triclinic Mg4Cd2TeSe5 (space group P1, no. 1), under uniaxial strain of +1% in the [001] direction by r²SCAN => lowest zone-centre optic mode frequency (negative when imaginary) 42.88 cm^-1, average electronic part of the relative permittivity 5.000, directionally averaged long-wavelength refractive index 2.236
rhombohedral ordered InP0.25Sb0.75 (space group R3m, no. 160), (0001) biaxial strain, ε = -3% by PET-OMAD-S (machine-learned potential) => lowest zone-centre optic mode frequency (negative when imaginary) 28.44 cm^-1
trigonal TaMoCN (space group P-3m1, no. 164) by PET-MAD-S 1.6 (machine-learned potential) => lowest zone-centre optic mode frequency (negative when imaginary) 86.72 cm^-1
B4N2AsP (space group Pm), at 1.5 GPa by GFN1-xTB (tight binding) => lowest zone-centre optic mode frequency (negative when imaginary) 171.9 cm^-1
rhombohedral ordered Mg0.2Hg0.8Te (space group R3m, no. 160) by PET-MAD-S 1.6 (machine-learned potential) => lowest zone-centre optic mode frequency (negative when imaginary) 12.80 cm^-1, direction-averaged lattice contribution to the thermal conductivity at 300 K 1.150 W m-1 K-1, lattice thermal conductivity perpendicular to the c axis at 300 K 1.268 W m-1 K-1, average κ_L at 300 K (isotopically pure) 1.157 W m-1 K-1
AgGaTe2 (space group I-42d), +1.5% biaxial strain in the (110) plane by PET-OMat-S (machine-learned potential) => lowest zone-centre optic mode frequency (negative when imaginary) 30.35 cm^-1
Cu2SiO3 (space group Cmc21) by GGA-PBEsol => lowest zone-centre optic mode frequency (negative when imaginary) 32.72 cm^-1, average electronic part of the relative permittivity 4.269, directionally averaged long-wavelength refractive index 2.066
hexagonal Sb2Te (space group P-3m1), +2% biaxial strain in the (0001) plane by rVV10 => lowest zone-centre optic mode frequency (negative when imaginary) 25.76 cm^-1
orthorhombic Ba2Cd3AuGe4 (space group C222, no. 21) by GGA-PBEsol => lowest zone-centre optic mode frequency (negative when imaginary) 21.27 cm^-1
tetragonal zirconium germanate (ZrGeO4) (space group I4_1/a, no. 88), +1.5% (001) biaxial strain, out-of-plane dimension fixed by rigid-ion Morse (force field) => lowest zone-centre optic mode frequency (negative when imaginary) 167.0 cm^-1
PtAu4 (space group I4/m), +1.5% biaxial strain in the (100) plane, other dimensions held by GGA-PBEsol => lowest zone-centre optic mode frequency (negative when imaginary) 74.84 cm^-1
tetragonal AgGa3As2Se2 (space group P-4m2, no. 115) by HSE06 => lowest zone-centre optic mode frequency (negative when imaginary) 36.84 cm^-1
MoSnS2Se2 (space group P-6m2) by LDA (remark: doubtful: it relaxed to a cell whose proportions differ from the given one's by over 8%) => lowest zone-centre optic mode frequency (negative when imaginary) 14.69 cm^-1
triclinic LaNiO4 (space group P-1, no. 2), under uniaxial strain of +1% in the [001] direction by GGA-PBEsol => lowest zone-centre optic mode frequency (negative when imaginary) 100.4 cm^-1
tetragonal NaSbW2O8 (space group I-4, no. 82) by HSE06 => lowest zone-centre optic mode frequency (negative when imaginary) -128.8 cm^-1
orthorhombic Ti2PtPd (space group Cmmm, no. 65) by GGA-PBEsol => lowest zone-centre optic mode frequency (negative when imaginary) 103.4 cm^-1
tetragonal ZnMnSn (space group P4/nmm, no. 129), using the MgMnSn cell parameters by r²SCAN => lowest zone-centre optic mode frequency (negative when imaginary) 64.21 cm^-1
Na2SnZrSe4 (space group P2/m) by r²SCAN => lowest zone-centre optic mode frequency (negative when imaginary) 56.77 cm^-1
orthorhombic SnGe5 (space group Imm2, no. 44), +4.5% (010) biaxial strain, out-of-plane dimension fixed by GGA-PBEsol => lowest zone-centre optic mode frequency (negative when imaginary) 63.08 cm^-1
InGaAl2O6 (space group R-3), +1% uniaxial strain along [0001] by GGA-PBEsol => lowest zone-centre optic mode frequency (negative when imaginary) 118.4 cm^-1, direction-averaged lattice contribution to the thermal conductivity at 300 K 9.008 W m-1 K-1, lattice thermal conductivity perpendicular to the c axis at 300 K 10.02 W m-1 K-1, c-axis lattice thermal conductivity at 300 K 6.991 W m-1 K-1, average κ_L at 300 K (isotopically pure) 9.027 W m-1 K-1
hexagonal Ti4C2SiSn (space group P-6m2, no. 187) by PET-OMAD-S (machine-learned potential) => lowest zone-centre optic mode frequency (negative when imaginary) 87.39 cm^-1
trigonal SrCaNBr (space group P-3m1, no. 164) by LDA => lowest zone-centre optic mode frequency (negative when imaginary) 56.58 cm^-1
rhombohedral Ba2NI (space group R-3m, no. 166) by PET-OMAD-S (machine-learned potential) => lowest zone-centre optic mode frequency (negative when imaginary) 52.62 cm^-1
tetragonal CaPdAl6 (space group P4/mmm, no. 123), (001) biaxial strain, ε = -0.8% by SG4 => lowest zone-centre optic mode frequency (negative when imaginary) 106.7 cm^-1